Computed values

Compound & System & Theory & Result \\
\hline
gas-phase abstraction pathway from BBr$_3$ + GeH$_3$ to BBr$_2$ + GeH$_3$Br & - & PW6B95-D3(BJ)//ωB97X-D3(BJ) & 298 K reaction enthalpy 60.6 kJ/mol \\
La,H-codoped polar orthorhombic ZrO$_2$ (Pca2₁) with La on 3.12% of cation sites and H on 1.56% of anion sites & stress-free, one quasi-random Zr31LaO63H cell & r²SCAN & mean static dielectric constant at fixed strain 26.0; κ along the long axis a (static, fixed strain) 21.9; ε$_b$ at fixed strain (static) 28.0; static relative permittivity ε$_r$ along the polar c-axis at constant strain 28.0 \\